First-principles data

Hf₂CoGa [P2₁/m, No. 11] by r²SCAN -> heat of formation -0.43 eV per atom
ordered Mg₀.₅Zn₀.₅O [P3m1, No. 156] by r²SCAN -> in-plane (ab) electron effective mass 0.30 mₑ, electron m* (∥ c) 0.28 mₑ